- dissociation of Ta(NH2)I* into Ta(NH2)* and I* on N-terminated ε-TaN(10-11): harmonic transition-state theory on r2SCAN+rVV10//rev-vdW-DF2 (remark: the same calculation in rev-vdW-DF2 missed its lab check on barriers) lg(k_fwd/s⁻¹) at 200 °C 10.7, lg(k_fwd/s⁻¹) at 300 °C 11.0, lg(k_fwd/s⁻¹) at 400 °C 11.3, log10 of the backward rate constant in site⁻¹ s⁻¹ at 300 °C and unit coverages 11.2